Simulation summary

DFT-HSE06 predicts that RuHgF₆ (space group P1̄, No. 2) has a calculated least direct gap of 2.10 eV. r²SCAN shifted to the HSE06 gap gives ordered Cs₀.₈K₀.₂F (space group I4/m, No. 87) a refractive index at long wavelengths of 1.50, an electronic permittivity of 2.26, a refractive index at 589 nm of 1.51, a birefringence at long wavelengths of 0.000, a birefringence at 589 nm of 0.000 and a Abbe number of 77. DFT-r2SCAN gives SrSiN₂ (space group I4̄2d, No. 122) a shear modulus of 76.5 GPa, a Young's modulus of 195 GPa, a Poisson ratio of 0.28, a density of 4.54 g/cm³, a hydrostatic bulk modulus of 139 GPa and a universal anisotropy index of 1.1. DFT-r2SCAN gives ScMg3Ni4 (space group P4/mmm) a permittivity at 633 nm (ε1) of -7.2 and a permittivity at 633 nm (ε2) of 13. DFT-r2SCAN gives SnPb₂PdBa (space group I4mm, No. 107) an energy of formation of -0.6 eV per atom. r²SCAN+rVV10 predicts that AuYS₂ (space group R3̄m, No. 166) has a distance to the next valence band of 0.00 eV. DFT-r2SCAN predicts that Sn₃Au₂Sr₂ (space group Cmcm, No. 63) has a volume of 27 Å³ per atom. r²SCAN+rVV10 predicts that C₁₂H₁₈ (space group R3̄, No. 148) has an energy above hull of 65 meV/atom, a cohesive energy of 4.61 eV/atom and a density of 1.18 g/cm³. DFT-r2SCAN gives Al₄Ga₃AuBa₂ (space group P4̄m2, No. 115) an energy of formation of -0.5 eV per atom. r²SCAN+U predicts that NiDy₂BaO₅ (space group Immm, No. 71) (remark: 4f levels left out; 4f moments left out) has a gap slope with pressure of -28.9 meV/GPa, a calculated gap slope with log volume of 4.26 eV, a calculated least direct gap slope with log volume of 3.32 eV, a log moment slope with log volume of 0.04 and a hydrostatic bulk modulus of 147 GPa. DFT-r2SCAN gives RuVGe (space group P3̄m1, No. 164) a unscreened plasma energy of free electrons of 3.68 eV, a least unscreened plasma energy over polarisations of 3.59 eV, a lowest plasmon of 21.65 eV, a sunlight absorbed by an opaque piece of 45 %, a daylight through a 10 nm film of 18 % and a width of hyperbolic range of 0.00 eV. DFT-r2SCAN predicts that SrLa2Au6 (space group P6/mmm) has a permittivity at 633 nm (ε1) of -5.5 and a permittivity at 633 nm (ε2) of 9.1.